Simulation summary

Within r²SCAN, ordered PdSi0.5Ge0.5 [P2_1, monoclinic] (remark: doubtful: it includes the strain energy of another functional's geometry) is found to have a mixing enthalpy with respect to P213 PdSi and P213 PdGe of -21.77 meV/atom.
ordered PdSi0.75Ge0.25 [R3, rhombohedral] was studied in r²SCAN (remark: doubtful: it includes the strain energy of another functional's geometry), where its mixing enthalpy with respect to P213 PdSi and P213 PdGe equals 6.719 meV/atom.